Calculated properties

Task: estimate the r2SCAN+rVV10 result for the etch step NF3(g) → 2 F (each on 1 Ti) + NF (on 1 O), with the surface's Ti-O and Ti-O parted (NF3 breaking its N-F bond) on bare anatase TiO2(001) (1.28 nm² surface cell) (remark: the surface is metastable, as it has a lower form).
Answer: Bader atomic charge of the reacting titanium atom in the transition-state structure 2.31 e, Bader atomic charge of the reacting oxygen atom in the transition-state structure -1.09 e, Bader atomic charge of the reacting nitrogen atom in the transition-state structure 0.89 e and Bader atomic charge of the reacting fluorine atom in the transition-state structure -0.42 e